Calculated properties

| Crystal | System | Method | Remark | Log10 of the uptake rate on Pt(111) over that on SiO2 (150 °C) | Log10 of the uptake rate on Pt(111) over that on SiO2 (250 °C) |
|---|---|---|---|---|---|
| clean Pt(111) surface versus an a-SiO₂ surface with 4.1 OH groups per nm² | initial uptake of HfCl4 after the inhibitor acetylacetone (enol) (100 Pa; a layer with a one-molecule gap in each cell wherever it stays), precursor at 10 Pa | transition-state theory on r2SCAN+rVV10 (no better than guessing on published processes) | this method missed its lab check on sticking probabilities; first steps on ideal surfaces, not a film's selectivity; one patch of a glass that a learned potential made; the slab has a lower form; this approach missed its lab check on selectivity; uptake on Pt(111) may be too high | 0.0 | 0.0 |